Calculated properties

## Fe-Co-Ni compound FeCoNi [I4mm], (100) facet, 3.7 Å slab
GGA-PBEsol results
magnetic moment: 1.76 μB per atom

## Pd-Ni compound PdNi5, (100) film, ~8 Å thick ({110} of the parent cubic lattice)
GGA-PBE results
magnetic moment: 0.64 μB per atom

## palladium, (10-10) film, thickness ≈ 9 Å, Ni substituted for the outermost Pd
GGA-PBEsol results
magnetic moment: 0.52 μB per atom

## chromium tantalum carbide CrTaC2 [R-3m]
PW91 results
magnetic moment: 0.45 μB per atom

## strontium lanthanum ruthenium oxide Sr2LaRuO6 [R-3]
optB88-vdW results
magnetic moment: 0.30 μB per atom

## CoPdNi, (11-20) film, about 8 Å thick, with In for the outermost Pd
PW91 results
magnetic moment: 0.85 μB per atom

## vanadium chromium chloride VCrCl6 [R3]
rev-vdW-DF2 results
magnetic moment: 0.62 μB per atom

## manganese niobium arsenide MnNbAs2 [P-3m1]
GGA-PBEsol results
magnetic moment: 0.73 μB per atom

## Mn-Fe-Ni compound MnFeNi2 [I-4m2], (100) facet, 7.1 Å slab
GGA-PBEsol results
magnetic moment: 1.97 μB per atom

## Co-Cu-Al compound Co3Cu3Al2 [R-3m], (10-10) facet, 5.8 Å slab
GGA-PBE results
magnetic moment: 0.43 μB per atom

## orthorhombic MnP [Pnma], (001) surface, 5.9 Å film
GGA-PBE results
magnetic moment: 1.06 μB per atom

## Mn-Fe-Ni compound MnFeNi [I4mm], (110) facet, 5.2 Å slab
GGA-PBE results
remark: not the ground state
magnetic moment: 2.42 μB per atom

## Fe5Ni [Cmmm], (010) surface, 3.9 Å film
GGA-PBE results
magnetic moment: 2.37 μB per atom

## rubidium manganese mercury fluoride Rb2MnHgF6 [Fm-3m]
GGA-PBE results
magnetic moment: 0.30 μB per atom

## Ru-Fe compound RuFe [Pm-3m]
GGA-PBE results
magnetic moment: 1.50 μB per atom

## Ti-Mo compound TiMo, (010) film, film thickness ~12 Å, {110}-oriented with respect to the parent cubic axes, Ni in place of the outermost Ti
GGA-PBE results
magnetic moment: 0.10 μB per atom